Calculated properties

Task: estimate the r²SCAN+rVV10 result for a neutral Te atom on Si's site in clean Si(001)-2×1 (4-dimer supercell) (slab model with a 1.18 nm² lateral cell) (remark: this method missed its lab check; includes a rearrangement of the surface).
Answer: ΔE_seg (L9 → L1, surface layer), <0 favourable -3.47 eV, E_seg(9→3), site below a dimer row, negative = favourable -0.95 eV and E_seg, 9th → 4th layer, under a dimer row (negative if favorable) -1.59 eV

Q: What does HSE06 ΔSCF on r²SCAN+rVV10 geometries give for an N atom (bonded to C and W; accepting an H bond from O) of intact adsorbed W(NtBu)2(NMe2)2 on am-Al2O3 with a surface OH concentration of 7.2 per nm² (surface concentration Γ = 0.45 nm⁻²) (remark: not checked against measurements; one small patch, and a learned potential made the glass; the surface is metastable, as it has a lower form; at best metastable, as a reacted form is lower)?
A: The core-level N 1s binding-energy shift (relative to N bonded to C and W in gaseous W(NtBu)2(NMe2)2) is 0.24 eV.

Task: estimate the rev-vdW-DF2 result for RhF6 adsorbed on the Si-terminated (011) surface of MnP-type RhSi (axes b < a < c) with 20.2 Rh per nm² adsorbed beforehand (slab area 1.58 × 10⁻¹⁴ cm² per cell) (remark: an adsorbed state may be short-lived).
Answer: net charge of the adsorbed species by Bader analysis -1.75 e, adsorption-induced work function change 1.36 eV and maximum harmonic vibrational wavenumber of the adsorbate 601 cm⁻¹

Q: What does binary-encounter-Bethe (BEB) theory on G0W0 levels//ωB97X-D3(BJ) give for gaseous nPrCHO (name: butanal) (remark: not checked against measurements)?
A: The total electron-impact ionization cross section at 100 eV is 12.0 Å², the total electron-impact ionization cross section at 200 eV is 9.73 Å², the total electron-impact ionization cross section at 500 eV is 5.78 Å² and the total electron-impact ionization cross section at 1000 eV is 3.52 Å².

Q: What does r²SCAN on r²SCAN+rVV10 geometries give for one N2 molecule in a-SiOₓ (x = 1.5, Si44O66 model) (most stable location in one simulation box, center-to-nearest-atom distance in undisturbed glass: 3.11 Å, shortest contact: N···O 3.08 Å) (remark: not checked against measurements; the glass is a bond-switching model)?
A: The energy of solution from the gas phase (negative if energetically favourable) is -0.07 eV.

Task: estimate the DFT-PBEsol result for perovskite BaTiO3 with 4 Pb for Ba in 8 formula units (one quasi-random cell, stress-free, space group P42mc, pseudocubic axes a ≤ b ≤ c, single domain at 0 K and fixed strain) (remark: the same calculation in r2SCAN+rVV10 missed its lab check; the cell is polar, so this may be a frozen ferroelectric's response).
Answer: mean zero-frequency dielectric permittivity ε(0) 133, static dielectric constant ε_0 in the a direction 185, b-axis static dielectric constant 185 and zero-frequency relative permittivity for E ∥ c 28.8

Task: estimate the RPBE on rescaled r²SCAN geometries result for fluorine trapped by the silicon vacancy in WSi2 (I4/mmm, No. 139) (F adjacent to 1 W and 4 Si, including the cost of creating the Si vacancy, relative to gas-phase F2 and pure silicon) (remark: not checked against measurements; vacancy energies converge slowly with the cell's size in this crystal).
Answer: solution energy E_sol excluding zero-point energy 0.82 eV and heat of solution with the ZPE correction calculated in r2SCAN 0.83 eV

Task: estimate the DFT-r2SCAN result for an O atom (bonded to 4 In; 3.98 Å from the defect) (the lower in shift of 2 such) at interstitial H (charge +1; as a hydroxyl; nearest metals In at 2.6 Å, In at 2.6 Å, In at 2.6 Å, In at 2.8 Å and In at 3.2 Å) in amorphous ternary oxide containing indium and gallium in a mole ratio of 3 to 1 (remark: not checked against measurements; a learned potential made the glass; includes a lasting rearrangement of the glass; without the cell's charged background, about 0.2 eV higher per unit of positive charge; with the core hole its sign may differ).
Answer: O 1s binding energy shift in the initial-state approximation, relative to the O mean in the pristine film 0.08 eV and O 1s binding energy shift in the initial-state approximation, relative to the same atom without the defect 0.03 eV

Task: estimate the PW6B95-D3(BJ)//ωB97X-D3(BJ) result for the reactant complex of the gas-phase oxidative addition Ir(C2H4)Cp + N2H4 → Ir(C2H4)(NH2)2Cp (singlet) (remark: not checked against measurements).
Answer: H − H(separated reactants) at 298 K -128.4 kJ mol⁻¹

Task: estimate the DFT-PBEsol result for Bi diffusion along the coincidence interface of Rh(111) with Al-terminated α-Al2O3(0001) (3:1 surface unit cells, twist angle 30°, in-plane strain in Al2O3 of -2.2% and -2.2%) (remark: the same calculation in r2SCAN missed its lab check; an idealized interface; the cell's two interfaces act on each other across the thin layer).
Answer: relative energy of substitutional Bi, referenced to the most stable Bi state there 0.00 eV and energy of the Bi–vacancy pair on the Rh lattice sites above the Bi ground-state configuration there 0.29 eV

Task: estimate the RPBE//rev-vdW-DF2 result for the reaction MoF6 (gas) + 14/3 SiH3Cl (gas) → MoSi2 (solid) + 7/6 SiCl4 (gas) + 3/2 SiF4 (gas) + 7 H2 (gas) (remark: this method missed its lab check, putting depositions too far uphill).
Answer: ΔE_rxn (electronic) -7.23 eV, Gibbs free energy of reaction at 200 °C and 1 bar partial pressure of each gas -9.02 eV, Gibbs free energy of reaction at 300 °C and 1 bar partial pressure of each gas -9.35 eV and Gibbs free energy of reaction at 400 °C and 1 bar partial pressure of each gas -9.69 eV

Q: What does RPBE//rev-vdW-DF2 give for the reaction Zr(C2H4)CpCl2* → ZrCpCl2* + C2H4* on Al-terminated D023-ZrAl3(110)?
A: The energy barrier for the surface reaction from the adsorbed initial state is 0.01 eV.

Q: What does DFT-PBEsol give for the band of the Si-Ge stretch of GeH3 bonded to Si (mixed with the motion of the slab's own bonds; one mode per cell) at the reacting site after the step Ge2H6(g) → GeH3* + GeH3* (at the two atoms of one dimer (bare Si and bare Sn)) on otherwise H-terminated Si(001)-2×1 (computational cell 2.4 nm² in area) (remark: not checked against measurements; the product may have lower forms; less sure, as it couples to atoms that were held; rough, from few k-points)?
A: The integrated IR absorption intensity per cell, summed over both in-plane polarisations is 1.6 km/mol.

Task: estimate the r²SCAN ΔSCF on r²SCAN+rVV10 geometries result for a surface O atom (bonded to 3 La, and to Zr of the adsorbate; 0.4 Å below the adsorbate-free surface's top heavy atom) beside the adsorbed product of the step O-Zr(C5H5)(NMe2)2* + H2O → O-Zr(C5H5)(NMe2)(OH)* + HNMe2 (earlier: ZrCp(NMe2)3 binds at O-H and loses NMe2 as HNMe2) on hexagonal La2O3(0001) hydroxylated to 10.0 OH groups/nm² (surface concentration Γ = 0.83 nm⁻²) (remark: its lab check passed, but had no case like this; one of several forms of this termination; the surface is metastable, as it has a lower form; the substrate's O line converged slowly; the product may have lower forms).
Answer: initial-state contribution to the O 1s core-level shift relative to the substrate peak -0.03 eV

Q: What does rev-vdW-DF2//r²SCAN+rVV10 give for the removal of one surface atom as RhI4(g) on initially bare Rh(100), after adsorbing 10.5 I per nm² (1.15 nm² cell) (remark: not checked against measurements; a rebuilt layer, which a real surface needn't reach; an upper bound; r2SCAN+rVV10's magnetism here may be an artefact)?
A: The E_rem, lowest value among the sites found, any ligands sourced from the surface is 2.52 eV.

Q: What does r²SCAN+rVV10 give for WCl5 on amorphous HfO2 with fluorine at 6.7 per nm² (associative (non-dissociative) adsorption at 0.84 nm⁻²) (remark: one small patch, and a learned potential made the glass; the surface is metastable, as it has a lower form; a bond of the surface opens)?
A: The shortest bond from adsorbate Cl to surface Hf is 2.58 Å, the shortest bond from adsorbate W to surface O is 1.79 Å and the largest W-Cl bond length change, adsorbed minus free molecule is 0.327 Å.